HSE06 gives the (110) surface of CaHfSiO5 (space group C2/c) (ending in O over CaSiO, O and O, from the bulk band edges) an ionization potential (IP) of 7.93 eV. HSE06 predicts that the (001) surface of NaCdSb (space group Pnma) (ending in Na over Sb, from the bulk band edges) has an ionization potential (IP) of 3.47 eV. HSE06 predicts that vacancy-ordered double perovskite Cs2TeBr6 (3 3 1) (space group #225) (2 Br (out of CsBr3) termination above CsBr (out of CsBr3) and Te, from the bulk band edges) has an ionization potential (IP) of 6.62 eV. HSE06 predicts that BiInO4 (0 1 0) (space group #13) (2 O termination above In, from the bulk band edges) has an ionization potential (IP) of 8.55 eV.